Calculated properties

## AuCo2Sn [P-6m2]
PBEsol results
density: 11.04 g/cc
average nearest-neighbor distance ⟨dNN⟩: 2.454 Å
lattice constant a: 4.001 Å
cell parameter along the c axis: 4.704 Å
average nearest-neighbor distance at the 8-coordinate Co site: 2.532 Å

## MgCo7O8 [P3m1], +0.75% uniaxial strain along [0001]
PBE results
remark: not the ground state
V/N: 12 Å³/atom